Calculated properties

r²SCAN predicts that rhombohedral HgGeCl₆ in R-3 has a hole eff. mass (directional harmonic avg.) of 1.487 m0.
GGA-PBEsol gives tetragonal RbLiZnSe₂ in I-4m2 (remark: doubtful) a hole eff. mass (directional harmonic avg.) of 0.538 m0.
GGA-PBEsol predicts that tetragonal MgAl₂Te₄ in P-42m (remark: doubtful) has a hole eff. mass (directional harmonic avg.) of 0.684 m0.
r2SCAN+D3(BJ) predicts that monoclinic Zn₂Sn₂PAs₃ in C2 has a hole eff. mass (directional harmonic avg.) of 0.125 m0.
TASK predicts that tetragonal Li₂CdI₄ in P-42m has a hole eff. mass (directional harmonic avg.) of 1.145 m0.
vdW-DF-C09 gives monoclinic InAl₆P₄Sb₃ in Cm a hole eff. mass (directional harmonic avg.) of 0.328 m0.
GGA-PBEsol predicts that tetragonal Ba₄Sn₃O₁₀ in I4/mmm (remark: doubtful) has a hole eff. mass (directional harmonic avg.) of 1.382 m0.
PBEsol+SOC gives BAl3P3As in P3m1 a hole eff. mass (directional harmonic avg.) of 0.327 m0.
SCAN gives tetragonal Cd₂GeS₄ in I-4 a hole eff. mass (directional harmonic avg.) of 1.189 m0.
r²SCAN gives tetragonal CdHg₂Zn₂Se₅ in I-4m2 a hole eff. mass (directional harmonic avg.) of 0.129 m0.
GGA-PBEsol gives tetragonal AgCuZnGeS₄ in I-4 a hole eff. mass (directional harmonic avg.) of 0.205 m0, a GH of 27.51 GPa, a VRH Young's modulus of 73.84 GPa, an elastic stiffness constant C11 of 99.65 GPa and an elastic stiffness constant C12 of 65.74 GPa.
r²SCAN predicts that orthorhombic CsRbK₂Zn₂O₄ in Amm2 (remark: doubtful) has a hole eff. mass (directional harmonic avg.) of 1.662 m0.
r²SCAN gives rhombohedral B₅P₂As₂Sb in R3m a hole eff. mass (directional harmonic avg.) of 0.301 m0.
r²SCAN predicts that monoclinic K₄Pb₂S₂TeSe in Pm has a hole eff. mass (directional harmonic avg.) of 0.794 m0, a highest Γ-point phonon frequency of the simulation cell of 289.4 1/cm and a mixing enthalpy with respect to P21/m K₂PbSSe and P21/m K₂PbSTe of 2.169 meV atom⁻¹.
LDA predicts that Hg2SeS in P1 has a hole eff. mass (directional harmonic avg.) of 0.845 m0.
r2SCAN+D3(BJ)-ATM predicts that tetragonal Y₂ZnGeN₄ in I-4 has a hole eff. mass (directional harmonic avg.) of 2.044 m0.